Simulation summary

According to TASK on r2SCAN geometries, β-Ga2O3 (C2/m) with F on 2.78% of the O sites (1.6×10²¹ cm⁻³) (periodic array of neutral dopants, site beside 3 Ga (1 of them tetrahedral), at the undoped r2SCAN lattice, site symmetry m, no spin-orbit coupling) (remark: the same calculation in HSE06 missed its lab check; another form is close in energy, and other methods may prefer it) has a Fermi level position above the VBM of 5.210 eV, an increase in the optical gap ΔE_g,opt of 1.167 eV, a m*_opt (electrons) of 0.494 m0 and a bare plasma frequency ω_p of 2.10 eV.